Computed values

Calculations on ordered ZrPtSi$_{0.25}$Ge$_{0.75}$ in No. 6 with HISS yield a density of states within about 0.4 eV of the Fermi level of 0.117 states/eV per atom.
With r2SCAN-L, we obtain for Pd9AgBi2 in P4/mmm a density of states within about 0.4 eV of the Fermi level of 0.640 states/eV per atom.